Formula; Symmetry; Case; Functional; Remark; Result
ordered In0.25Al0.75As; P-43m, No. 215; Y_{In}, ordered alloy, chemical potentials referenced to the elemental phases; r²SCAN with HSE06 band edges; not checked against measurements; "formation energy (EF = Eg/2) -0.83 eV; most stable charge state with the Fermi level at midgap 0.00 e"
orthorhombic YF3; Pnma; Br on F's site, on the 4c site with 3 Y + 8 F neighbours at a mean 2.63 Å, with the pure elements as reservoirs; rev-vdW-DF2 with HSE06 band edges; not checked against measurements; "formation energy (EF = Eg/2) 5.29 eV; most stable charge state with the Fermi level at midgap 0.00 e"
MgZnSe2; P-4m2; interstitial Ta, an ordered alloy, with the pure elements as reservoirs; rev-vdW-DF2 with HSE06 band edges; "a lower state may be missing; not checked against measurements"; "formation energy (EF = Eg/2) 3.76 eV; most stable charge state with the Fermi level at midgap 2 e"
orthorhombic lead zirconate; -; Sr_{Zr}, μi = μi(pure element) for every species; rev-vdW-DF2 with HSE06 band edges; not checked against measurements; "formation energy (EF = Eg/2) 3.66 eV; most stable charge state with the Fermi level at midgap -2 e"
ordered Ga0.125Al0.875N; Cm, No. 8; Li_{Ga}, ordered alloy, chemical potentials referenced to the elemental phases; rev-vdW-DF2 with HSE06 band edges; not checked against measurements; "formation energy (EF = Eg/2) 1.94 eV; most stable charge state with the Fermi level at midgap -2 e"
ordered Mg0.5Zn0.5O; Pmc2_1, No. 26; Si_{i}, ordered alloy, chemical potentials referenced to the elemental phases; rev-vdW-DF2 with HSE06 band edges; "a lower state may be missing; an unsure finite-size correction; not checked against measurements"; "formation energy (EF = Eg/2) -0.34 eV; most stable charge state with the Fermi level at midgap 4 e"
rhombohedral bismuth telluride; R-3m, No. 166; Ge_{Te}, at the 6c position surrounded by 3 Bi and 2 Te atoms at 3.36 Å on average, taking μ from the elemental phases; HSE06 hybrid DFT; not checked against measurements; "formation energy (EF = Eg/2) 1.83 eV; most stable charge state with the Fermi level at midgap -2 e; defect formation energy at the valence band maximum (q = +4) 0.59 eV; defect formation energy at the valence band maximum (q = -2) 2.69 eV"
rhombohedral antimony telluride; -; Ni_{i}, μi = μi(pure element) for every species; HSE06 hybrid DFT; "an unsure finite-size correction; a lower state may be missing; a hybrid suits this metal reservoir poorly; not checked against measurements"; "formation energy (EF = Eg/2) 0.44 eV; most stable charge state with the Fermi level at midgap 1 e; defect formation energy at the valence band maximum (q = +1) 0.21 eV; defect formation energy at the valence band maximum (q = 0) 0.59 eV"
cristobalite-like GeSe2; I-42d; Ru on Ge's site, with the pure elements as reservoirs; rev-vdW-DF2 with HSE06 band edges; not checked against measurements; "formation energy (EF = Eg/2) 1.45 eV; most stable charge state with the Fermi level at midgap 0.00 e"
InAl3P4; P-43m; W on In's site, an ordered alloy, with the pure elements as reservoirs; r²SCAN with HSE06 band edges; not checked against measurements; "formation energy (EF = Eg/2) 2.70 eV; most stable charge state with the Fermi level at midgap 1 e"
zinc telluride; -; Ar_{i}, μi = μi(pure element) for every species; r²SCAN+rVV10 with HSE06 band edges; "a lower state may be missing; not checked against measurements"; "formation energy (EF = Eg/2) 2.83 eV; most stable charge state with the Fermi level at midgap 0.00 e"
cadmium telluride; -; B_{i}, μi = μi(pure element) for every species; rev-vdW-DF2 with HSE06 band edges; "a lower state may be missing; not checked against measurements"; "formation energy (EF = Eg/2) 3.29 eV; most stable charge state with the Fermi level at midgap 1 e"